First-principles data

- AgPd2Zr (space group Pmmn, No. 59): r²SCAN formation enthalpy -0.56 eV per atom
- ZrNaCsS3 (space group Cmcm, No. 63): r²SCAN+rVV10 formation enthalpy -1.72 eV per atom
- Zn3La (space group R-3m, No. 166): r²SCAN formation enthalpy -0.33 eV per atom
- KH2Cl3 (space group C2/c, No. 15): r²SCAN formation enthalpy -1.15 eV per atom
- Cu16Mg6Si7 (space group Fm-3m, No. 225): r²SCAN formation enthalpy -0.19 eV per atom
- Y3AuN (space group Cmcm): r²SCAN formation enthalpy -1.15 eV per atom
- ThCo2SiC (space group Cmcm): r²SCAN formation enthalpy -0.46 eV per atom
- Ru3ZrSc2 (space group P-3m1, No. 164): r²SCAN formation enthalpy -0.66 eV per atom
- YCmO4 (space group R-3m, No. 166): r²SCAN formation enthalpy -3.06 eV per atom
- Zn3Pd3Mg (space group R-3m, No. 166): r²SCAN formation enthalpy -0.52 eV per atom
- Li3Y2US6 (space group C2/m): r²SCAN formation enthalpy -1.98 eV per atom
- BiIrY (space group F-43m, No. 216): r²SCAN+rVV10 formation enthalpy -0.70 eV per atom
- AgKRbAs (space group P2_1/m, No. 11): r²SCAN+rVV10 formation enthalpy -0.47 eV per atom
- TlCmS2 (space group R-3m, No. 166): r²SCAN+rVV10 formation enthalpy -1.61 eV per atom
- CuLiP2O6 (space group C2/c, No. 15): r²SCAN formation enthalpy -2.06 eV per atom
- NpHgTl2Cl8 (space group P2/m, No. 10): r²SCAN+rVV10 formation enthalpy -1.51 eV per atom